{"compound": "tetragonal Ba₂FeTaO₆", "space_group": "P4/mmm, no. 123", "system": "uniaxially strained by -4.5% along [110]", "method": "SCAN", "remark": "not the ground state", "electronic density of states near the Fermi level (within about 0.2 eV) [states/eV per atom]": 0.152, "DOS spin polarization near EF [%]": -69.93, "largest on-site spin moment [Bohr magnetons]": 3.903}
{"compound": "monoclinic Si₅C₄Ge", "space_group": "Cm, no. 8", "system": "uniaxially strained by -0.5% along [100]", "method": "PBEsol", "electronic density of states near the Fermi level (within about 0.2 eV) [states/eV per atom]": 0.105, "elastic strain energy [meV/atom]": 0.394, "σ_uniaxial (tensile > 0) [GPa]": -1.708}
{"compound": "Ag3Al5", "space_group": "P4/mmm", "method": "PBEsol", "electronic density of states near the Fermi level (within about 0.2 eV) [states/eV per atom]": 0.342}
{"compound": "orthorhombic RuIrNiCu", "space_group": "Pmm2, no. 25", "system": "uniaxially strained by -1.5% along [100]", "method": "PBE", "electronic density of states near the Fermi level (within about 0.2 eV) [states/eV per atom]": 1.011, "mean magnitude of the group velocity on the Fermi surface [10⁵ m/s]": 3.006, "elastic strain energy [meV/atom]": 3.604}
{"compound": "Mo2N", "space_group": "I41/amd", "system": "+1.5% uniaxial strain along [100]", "method": "PBE", "electronic density of states near the Fermi level (within about 0.2 eV) [states/eV per atom]": 0.668}
{"compound": "face-centered cubic Mo", "method": "rVV10", "electronic density of states near the Fermi level (within about 0.2 eV) [states/eV per atom]": 1.355, "mean magnitude of the group velocity on the Fermi surface [10⁵ m/s]": 5.127}
{"compound": "tetragonal TaMoN", "space_group": "P4/nmm, no. 129", "method": "SCAN", "electronic density of states near the Fermi level (within about 0.2 eV) [states/eV per atom]": 0.256}
{"compound": "rhombohedral TiWVC₂", "space_group": "R3m, no. 160", "system": "+3.6% biaxial strain parallel to (0001)", "method": "PBEsol", "electronic density of states near the Fermi level (within about 0.2 eV) [states/eV per atom]": 0.406, "elastic strain energy [meV/atom]": 39.27, "average of the two in-plane principal stresses (tension taken as positive) [GPa]": 15.53}